DFT results

## N dangling bond (backed by two Si) near the interface of Si3N4 on GaN(1-100), 1.5 Å into the amorphous Si3N4 from interface 1, Fermi level at the VBM of GaN, against H2 molecules
HSE06 results
remark: one site in one model; not checked against measurements
ΔEf (q = +1) from the H-terminated site: 0.35 eV
ΔEf (q = 0) from the H-terminated site: 2.01 eV
ΔEf (q = -1) from the H-terminated site: 4.37 eV